Compound, Space group, System, Functional, Remark, E_surf [J/m²]
VS2, P42/mnm, "(100) surface, 11.3 Å film", SevenNet-l3i5 (machine-learned potential), -, -0.02
TiTaC2, P4/mmm, "(110) surface, 11.0 Å film", r2SCAN, -, 1.71
cubic Mg2 Si1(110) slab, Fm-3m, 8.9 Å film, PBE, doubtful: it includes the strain energy of another functional's geometry, 0.79
rutile HfO2, P42/mnm, "(001) surface, 8.0 Å film", PBEsol, -, 2.19
orthorhombic O5 Ta2(010) slab, Cmmm, 19.5 Å film, PW91, doubtful: it includes the strain energy of another functional's geometry, 0.55
PbSbAsO6, P312, "(11-20) surface, 5.1 Å film", MACE-MPA-0 (machine-learned potential), -, 0.59
trigonal Co1 Ni2 Si6(10-10) slab, P-3m1, 13.1 Å film, vdW-DF, doubtful: it includes the strain energy of another functional's geometry, 1.30
rhombohedral Al2 N1 P1(11-20) slab, R3m, 5.2 Å film, rSCAN, doubtful: it includes the strain energy of another functional's geometry, 0.87
tetragonal Cu2 Ge2 La1(100) slab, I4/mmm, 8.4 Å film, PBE, doubtful: it includes the strain energy of another functional's geometry, 1.25
orthorhombic Mg1 O4 Zn3(010) slab, Amm2, 4.0 Å film, PBEsol+D3(BJ), doubtful: it includes the strain energy of another functional's geometry, 3.03
rhombohedral Al1 As1 B1 Sb1(11-20) slab, R3m, 5.8 Å film, PBEsol, -, 0.78
monoclinic Ir1 Pt1 Si2(010) slab, P21/m, 5.3 Å film, MACE-MPA-0 (machine-learned potential), -, 1.78
monoclinic Fe3 Ni2(100) slab, C2/m, 17.0 Å film, PBEsol, -, 2.48
tetragonal Hf1 O4 Sn1(110) slab, I41md, 9.7 Å film, LDA, doubtful: it includes the strain energy of another functional's geometry, 1.62
L12 Pt3Zn, Pm-3m, "(111) surface, 4.5 Å film", LDA, -, 2.00
trigonal Mg2 S3 Se3 Sn1 Zn3(10-10) slab, P31m, 12.1 Å film, r2SCAN+D3(BJ)-ATM, doubtful: it includes the strain energy of another functional's geometry, 0.40